DFT results

hydroxylated monoclinic ZrO₂(1̄11) with 4.5 bridging OH/nm², reaction O-Hf(C5H5)(NMe2)2* + H2O → O-Hf(C5H5)(NMe2)(OH)* + HNMe2 (co-reactant's ligand exchange; following O-H* + HfCp(NMe2)3 → O-Hf(C5H5)(NMe2)2* + HNMe2; the grafted Hf is bonded to two O of the surface), 1.33 nm² cell by rev-vdW-DF2//r²SCAN+rVV10 (remark: not checked against measurements) → adsorption energy before reaction (negative if bound) -1.09 eV, reaction energy with both reactants and products at infinite separation -0.46 eV, reaction energy ΔE, separated reactants → separated products, at the most favorable site found -1.51 eV, reaction energy from separated reactants to adsorbed products, before desorption -1.32 eV, product desorption energy 0.86 eV
diamond cubic Si (space group Fd3̄m), Mg in an interstitial position (Mgᵢ), with the pure elements as reservoirs by rev-vdW-DF2 with HSE06 band edges (remark: a lower state may be missing; not checked against measurements) → ΔHf (EF = E_VBM + Eg/2) 1.98 eV, most stable charge state with the Fermi level at midgap 2 e
H_i in a-InGaZnO₄, 168-atom sample no. 4, Fermi level at the conduction band minimum, against ½H2 by HSE06 hybrid DFT (remark: a learned potential made the glass; not checked against measurements) → formation energy at the most stable site in charge state +1 -1.11 eV, formation energy at the most stable site in charge state -1 (hydride only at charge -1) 0.67 eV
bare TiN(100) surface, reaction MoO2Cl2 → MoO2Cl2* (between the inhibitors) at a full inhibitor layer of benzotriazole (bound by benzotriazole → C6H4N3* + ½ H2; 5.0 per nm²), less one molecule per cell,, 1.78 nm² cell by rev-vdW-DF2//r²SCAN+rVV10 (remark: not checked against measurements; its electronic state is in doubt; the top may be a constrained point on the way into the layer) → activation energy Ea referenced to the adsorbed state 1.21 eV
amorphous phase of In-Ga-Zn-O with 1:2:1 cation stoichiometry, O atom (bonded to 3 Ga; 3.49 Å from the defect) at an O vacancy (charge +2; the missing O was bonded to 3 Ga; nearest metals Ga at 2.5 Å, Ga at 2.6 Å, Ga at 2.8 Å, Zn at 3.5 Å and Ga at 3.6 Å) by r2SCAN meta-GGA (remark: such values missed their lab check; a learned potential made the glass; includes a lasting rearrangement of the glass) → ¹⁷O quadrupole coupling constant (C_Q) 5.65 MHz, quadrupole asymmetry parameter η 0.11
an isolated pair of neutral Rb and Ta atoms, lowest electronic state found, positive if the Ta end is positive by scalar-relativistic r²SCAN → permanent dipole moment (PDM) at R = 1.4 Å -0.64 D, permanent dipole moment (PDM) at R = 1.5 Å -0.96 D, permanent dipole moment (PDM) at R = 1.6 Å -1.40 D, permanent dipole moment (PDM) at R = 1.8 Å -2.57 D, permanent dipole moment (PDM) at R = 2 Å -4.18 D, permanent dipole moment (PDM) at R = 2.2 Å -6.16 D
amorphous phase of In-Ga-Zn-O with 2:2:1 cation stoichiometry, O atom (neighbours Ga at 1.84 Å (which has 4 O), Ga at 1.86 Å (4 O), In at 2.27 Å (5 O)), defect-free, quenched sample 6 by r2SCAN meta-GGA (remark: not checked against measurements; a learned potential made the glass) → initial-state contribution to the O 1s binding energy shift from the average over O atoms in the defect-free film 0.08 eV
aqueous species CdF₂(OH)(H₂O)⁻, distorted tetrahedral, singlet by B3LYP-D4/C-PCM with no outer waters → length of the O–H bond to the most positive H atom 0.971 angstrom, zero point energy EZP 97.6 kJ/mol, Cd coordination number 4
cubic Os-Al compound OsAl (space group Pm3̄m), H trapped at a vacancy of Al by RPBE on rescaled r²SCAN geometries (remark: not checked against measurements; the lone vacancy reconstructs, with one Os atom moved from its own site to a site of Al) → log₁₀ cv for 50% H trapping at 100 °C (cv in vacancies per host atom) -11.8, log₁₀ cv for 50% H trapping at 400 °C (cv in vacancies per host atom) -6.5, log₁₀ cv for 50% H trapping at 800 °C (cv in vacancies per host atom) -4.1
tetragonal ordered Ge₀.₂₅Si₀.₇₅ (space group P4̄m2), substitutional Ta on the Ge site (Ta_Ge), an ordered alloy, with the pure elements as reservoirs by rev-vdW-DF2 with HSE06 band edges (remark: not checked against measurements) → ΔHf (EF = E_VBM + Eg/2) 3.44 eV, most stable charge state with the Fermi level at midgap 1 e
amorphous Si₃N₄ film surface with NH₂ and NH site densities of 4.3 and 4.3 nm⁻², respectively, reaction [C5H7O2]* + Ru(dmpd)2 → dmpd* + [C5H7O2]Ru(dmpd) (Ru(dmpd)2 = bis(2,4-dimethylpentadienyl)ruthenium) at a full inhibitor layer of acetylacetone (enol) (bound by Hacac + NH2* → C5H7O2* + NH3; 3.4 per nm²), less one molecule per cell,, 1.16 nm² cell, gas at 10 Pa by transition-state theory on HSE06-D3(BJ)//r²SCAN+rVV10 (remark: not checked against measurements; from a constrained structure, not a true saddle; its edge-sharing tetrahedra may be unusually reactive; one patch of a glass that a learned potential made; the final products' energy is unknown; the slab has a lower form; with estimated vibrations) → log10 of the net rate per site in s⁻¹ at 150 °C, ignoring competing reactions -82.4, log10 of the net rate per site in s⁻¹ at 250 °C, ignoring competing reactions -67.1, log10 of the net rate per site in s⁻¹ at 350 °C, ignoring competing reactions -56.6
gas-phase abstraction pathway from GeCl₄ + CH₃ to GeCl₃ + CH₃Cl by ωB97X-D3(BJ) → entropy of reaction at 298 K and 1 bar 26.2 J/(mol K), ΔZPE of reaction 16.6 kJ/mol
gaseous InCl(NMe3), name: chloro(trimethylamine)indium by ωB97X-D3(BJ) → In–Cl separation 2.454 angstrom, In–N separation 2.560 angstrom, Cl–In–N interatomic angle 86 degrees
isolated system of one neutral iridium atom and one neutral lead atom, lowest electronic state found, relative to the separate atoms by scalar-relativistic ωB97M-V (remark: not checked against measurements) → interatomic potential at 0.45 Å 8217.1 eV, interatomic potential at 0.5 Å 5706.2 eV, interatomic potential at 0.6 Å 2982.1 eV, interatomic potential at 0.7 Å 1676.6 eV, interatomic potential at 0.8 Å 984.0 eV, interatomic potential at 0.9 Å 597.9 eV
layered hexagonal (held flat) AlN, clamped to the wurtzite phase's (0001) plane at +2% biaxial strain by DFT-LDA (remark: not checked against measurements) → a 3.150 angstrom, unit-cell parameter c 4.254 angstrom
clean Si(001)-2×1, reaction GeH4(g) → GeH3* + H* (dissociative adsorption; GeH3 goes to the Ge atom and H to the Si atom) at neighbouring atoms of two dimers in one row (bare Si and bare Ge), 2.36 nm² cell by transition-state theory on HSE06-D3(BJ)//r²SCAN+rVV10 (remark: r2SCAN+rVV10 missed its lab check on barriers; a state with two lone dangling bonds may have a lower, spin-polarized form) → log10 k (s⁻¹) for barrier crossing from the adsorbed state, 800 °C 9.6, log10 k (s⁻¹) for barrier crossing from the adsorbed state, 1000 °C 10.1
the reaction Ru(EtCp)(dmpd)* → Ru(CH3C(CH)CHC(CH2)CH3)(EtCp)* + H* on Ru(0001) precovered with 1.3 (EtCp) per nm², 1.59 nm² cell, dmpd: 2,4-dimethylpentadienyl by optB88-vdW//rev-vdW-DF2 (remark: the same calculation in rev-vdW-DF2 missed its lab check on clean surfaces' barriers; the barrier may be too high, as the path starts above the reactants' lowest state) → transition-state energy relative to the adsorbed reactant 0.90 eV, transition-state energy relative to that on the clean surface, both referenced to the gas phase 0.54 eV
a-SiO₂ with 4.1 OH/nm², etch step (*O)2SiF2 + HCl(g) → (*O)SiClF2 + *OH (HCl breaking the Si-O back bond), at a site where one Si atom starts bonded to F at 1.58, F at 1.58, O at 1.59, O at 1.61 Å, 1.45 nm² cell by HSE06-D3(BJ)//r²SCAN+rVV10 (remark: not checked against measurements; one patch of a glass that a learned potential made; one site of one small amorphous model; the reference surface relaxed to a lower form; the surface is metastable, as it has a lower form) → adsorption energy before reaction (negative if bound) -0.36 eV, reaction energy ΔEr from the isolated reactants to the product 0.22 eV, reaction energy from the separated reactants to the product, at the best site found -0.04 eV
dicobalt hexacarbonyl tert-butylacetylene adsorbed on hydroxylated monoclinic HfO2(-111), with 2.3 terminal OH and 2.3 bridging OH per nm², coverage 0.76 per nm², intact by r²SCAN+rVV10 → adsorbate net charge from Bader analysis -0.01 e, shift in the local vacuum level above the surface upon adsorption -0.67 eV
vapor-phase elimination of atomic H from CHI₂ to give CI₂ by PBE0-D3(BJ)//ωB97X-D3(BJ) (remark: not checked against measurements) → D_0 3.94 eV
initially bare anatase TiO2(101), after replacing 2.6 O per nm² by S, reaction O(surface) + 1/2 S2(g) → S(surface) + 1/2 O2(g), 1.16 nm² cell by rev-vdW-DF2//r²SCAN+rVV10 (remark: not checked against measurements) → mean energy of reaction for building up this coverage from zero 1.87 eV
an isolated pair of neutral Cl and Cu atoms, lowest electronic state found, classical scattering by the repulsive part of the potential, by centre-of-mass energy by scalar-relativistic ωB97M-V (remark: not checked against measurements) → momentum-transfer cross section at 100 eV 2.99 Å², momentum-transfer cross section at 300 eV 1.80 Å², momentum-transfer cross section at 1000 eV 0.963 Å², momentum-transfer cross section at 3000 eV 0.459 Å²
B4 ZnO, substitutional Ru on the Zn site (Ru_Zn), charge +3, spin 1/2, about Cs symmetry, nucleus: Ru with 5 O at 1.77 to 2.08 Å, part of the defect and with the most spin by HSE06 hybrid DFT (remark: transition-metal guests' couplings missed their lab check; the orbital term is left out, and may be large) → ¹⁰¹Ru isotropic hyperfine constant 67.9 MHz, ¹⁰¹Ru uniaxial hyperfine parameter (A∥ − A_iso)/2 33.5 MHz
(2×2)-O_fcc/Ir(111) at θ_O = 0.25, N atom (bonded to N, and to Ir of the surface) of intact adsorbed N2O, coverage 0.98 per nm² by r²SCAN+rVV10 (remark: at best metastable, as a reacted form is lower) → N-N bond distance 1.13 angstrom, nitrogen–iridium bond distance to the surface 2.00 angstrom, height above the topmost non-hydrogen atom of the adsorbate-free surface 0.8 angstrom
gas-phase dissociative electron attachment e⁻ + ReO2Me → ReO2 + CH3⁻ by CCSD(T)//ωB97X-D3(BJ) (remark: not checked against measurements; some of this molecule's thresholds have a large triples correction) → thermodynamic energy threshold E_thr at 0 K 3.33 eV
Be atom dissolved interstitially in amorphous SiO₂, charge 0, mean over cells by HSE06 on r²SCAN geometries (remark: not checked against measurements; a learned potential made the glass; an electronic state is unsure; a lower path may be missing) → Em (10 Å, from lowest-energy site) 4.00 eV
second transition state in the aqueous cleavage of the Si-O bond of Si(OH)2F-OSiH3 (a cluster model of SiO2) by HF with acetic acid, 3 further explicit waters, etchant at 1 mol/L, its parts already together, associative path; at this point: H transfer by B3LYP-D4/C-PCM → distance between the central Si and the leaving O 1.838 angstrom, magnitude of the imaginary frequency ν‡ 544 cm⁻¹
loss of the acetylacetonate ligand from Al(CH₃CH(CH₂)CH₃)(acac)* to give Al(CH₃CH(CH₂)CH₃)* and acac* on Al/Co-terminated CoAl(110), acac: acetylacetonate by harmonic transition-state theory on r²SCAN+rVV10//rev-vdW-DF2 (remark: the same calculation in rev-vdW-DF2 missed its lab check on barriers; the saddle has no imaginary mode on a rigid slab; DFT didn't follow the whole path; the slab's lower magnetic state isn't used) → log10 of the backward rate constant in site⁻¹ s⁻¹ at 300 °C and unit coverages 9.0
the reaction CH2NH* → CH2* + NH* on Si-terminated ZrSi2(021) (axes c < a < b) by RPBE//rev-vdW-DF2 → transition-state energy relative to the adsorbed reactant 0.95 eV, Ea,app (from the gas-phase reactant) -0.21 eV
ionizing collision of an electron with a free P(O)H molecule producing PO + H⁺ + 2e by B2GP-PLYP-D3(BJ)//ωB97X-D3(BJ) (remark: not checked against measurements) → thermodynamic energy threshold E_thr at 0 K 16.26 eV
triclinic ordered Hf₀.₅Zr₀.₅O₂ (space group P1̄), substitutional Ge on the Zr site (Ge_Zr), an ordered alloy by r2SCAN meta-GGA → nearest-neighbour Ge–O distance, charge state -2 1.99 angstrom, off-center distance of the Ge dopant, charge state -2 0.24 angstrom
clean Ge(001)-(2×1), reaction As (second layer) + Ge (top layer) → As (top layer) + Ge (second layer) (direct exchange between the top two layers; the two bonded atoms swap places directly, with no adatom or vacancy to help), 2.56 nm² cell by r²SCAN+rVV10 (remark: not checked against measurements) → ΔrE -0.52 eV